{"compound": "CsRbAs2F8", "space_group": "C2", "method": "hybrid DFT (HSE06)", "remark": "doubtful: it includes the strain energy of another functional's geometry", "energy of mixing from CsAsF4 and RbAsF4 in the C2 structure [meV/atom]": 0.386}